Task: estimate the PBEsol+DMFT result for FeB in P6̄m2 (under uniaxial strain of +1.5% in the [11̄00] direction, other dimensions fixed).
Answer: calculated electronic band gap 0.00 eV
In experiments on unstrained FeB (Pnma), the band gap is 0 eV (a metal, no gap).

Q: What does r2SCAN give for FeMn₃Pt₄ in I4/mmm (lattice fixed to that of Ni₄Mn₃Fe) (remark: doubtful: it relaxed to a cell whose proportions differ from the given one's by over 8%)?
A: The calculated electronic band gap is 0.00 eV.